compound & space group & system & functional & remark & result \\
\hline
CClBrI⁺ formation from gas-phase CFClBrI (e⁻ + CFClBrI → CClBrI⁺ + F + 2e⁻) & - & - & B2GP-PLYP-D3(BJ)//ωB97X-D3(BJ) & this method's mean absolute error is over its lab check's limit & thermodynamic threshold energy at 0 K 11.94 eV \\
4H-SiC & P63mc & W on Si's site, 4H polytype, charge -1, spin 3/2, on the hexagonal site of Si, about C3v symmetry, nucleus: Si with 4 C at 1.85 to 1.90 Å, 3.13 Å from the atom with the most spin, mean of 3 alike & r²SCAN on HSE06 geometries & the isotropic part lacks core polarization & ²⁹Si a$_{iso}$ -8.05 MHz; anisotropic part b of the silicon-29 hyperfine interaction (where A∥ = a + 2b) -0.70 MHz \\
acetylacetonate release RuO(acac)* → RuO* + acac* on ruthenium (10$\bar{1}$1) & - & acac: acetylacetonate & rev-vdW-DF2 & DFT didn't follow the whole path & Ru-C bond length in the transition state (breaking bond) 4.41 Å; ν$_{imag}$ of the transition state (magnitude, slab frozen) 30 cm⁻¹; net QTAIM charge on the adsorbate in the transition state -1.29 e; zero-point energy correction to the forward activation energy 0.02 eV \\
tetragonal SrTiO3 & I4/mcm & vacancy of Ti, charge -3, spin 1/2, about C1 symmetry, nucleus: Ti with 6 O at 1.85 to 2.07 Å, 3.94 Å from the atom with the most spin & HSE06 & this charge is never the stable one; some of the distortion may be the host's own & ⁴⁷Ti principal hyperfine coupling constant (smallest in magnitude) 0.35 MHz; principal titanium-47 hyperfine parameter of intermediate magnitude 1.16 MHz; principal value of A(⁴⁷Ti) with the largest magnitude 1.25 MHz; core correction A$_{1c}$ to the isotropic ⁴⁷Ti HFCC -0.34 MHz \\